DFT results

## 1T-PtSe2 (P-3m1)
PBE+D3(BJ) results
remark: without LO-TO splitting
ω_max(Γ): 217 cm-1

## Co3RuSiGe (Pm)
DFT-PBE results
average volume per atom: 12 A^3/atom

## rutile HfO2, pressure: 9 GPa
vdW-DF-cx results
computed band gap: 4.0 eV
measured: HfO2 (phase not stated) at ambient pressure: band gap 5.5 eV

## Sc3InN4 (Cmmm)
DFT (LDA) results
average volume per atom: 11 A^3/atom

## ZrSiC2 (P3m1), ordering with P3m1 symmetry, 12% of pairs unlike
PET-OMat-S (machine-learned potential) results
energy difference ΔE with respect to the P63mc ordered configuration: -110.5 meV per atom

## SrCaSn2O6 (P4/mmm)
rigid-ion Morse (force field) results
K0: 157 GPa

## InGaPAs (Pmm2), +2.4% uniaxial strain along [010]
SevenNet-l3i5+D3(BJ) (machine-learned potential) results
elastic strain energy: 3.575 meV per atom
uniaxial tensile stress (negative in compression): 1.979 GPa

## Eu3FeO (Pm-3m)
DFT-PBE results
ΔHf: -0.8 eV/atom

## GeSiO4 (Cmmm), biaxial ε∥ = +2.4%, (001) plane
PBE+SOC results
computed direct gap Eg,dir: 2.802 eV

## GaAlNAs (P3m1)
DFT (LDA) results
density of states within about 0.2 eV of the Fermi energy: 0.136 states/eV per atom

## Nb (Fm-3m)
WC results
density of states within about 0.2 eV of the Fermi energy: 1.557 states/eV per atom
avg. Fermi velocity vF: 4.861 10⁵ m/s

## Fe3CoPtNi (P4mm), biaxial ε∥ = +1%, (001) plane
LDA (VWN) results
density of states within about 0.2 eV of the Fermi energy: 1.037 states/eV per atom
spin polarization P close to the Fermi level: -62.18 %
maximum site-projected spin moment: 2.699 μ_B